Computed values

At the PBEsol level, a Si_C center in C2CaCdO6 (space group R-3, No. 148) (1/8 substitution) shows a substitution energy of -1.96 eV.
According to revPBE, a nanosheet of BiSb3Se5Te (remark: doubtful: it includes the strain energy of another functional's geometry) has an energy of mixing from BiSb3Te6 and BiSb3Se6 as such sheets of 17.67 meV/atom.
At the PBEsol level, the (110) CoFe2Pd surface (space group P4/mmm, No. 123) (7.6-Å-thick slab) shows a net moment of 1.95 μB per atom.
At the r2SCAN level, the (010) CoFe3NiPd surface (space group Amm2, No. 38) (5.5-Å-thick slab) shows a work function of 4.58 eV.